- CuAl3 (space group P21/m): DFT-PBEsol volume 14.7 Å³ per atom
- In2AlP3 (space group Cm): optPBE-vdW volume 21.8 Å³ per atom